HSE06 hybrid DFT run on rhombohedral Sr2NH (R-3m, #166), neutral missing strontium atom, supercell size: 28 atoms finished: mean outward shift of the defect site's first shell of neighbours = 0.264 Å, largest shift of a host atom = 0.294 Å
HSE06 hybrid DFT run on triclinic BaWN3 (P1, #1), neutral missing nitrogen atom (site 4 of 6), supercell size: 30 atoms finished: theoretical widest gap near the Fermi level = 1.351 eV, theoretical gap between filled and empty levels = 0.000 eV
r2SCAN meta-GGA run on hexagonal Ba3Sr3Ca (P63/m, #176), (0001) surface, 10.3 Å slab finished: work function = 2.49 eV
DFT (PBEsol) run on MnPt2Se6, neutral missing platinum atom in a sheet, supercell size: 27 atoms (remark: doubtful) finished: electron affinity = 4.91 eV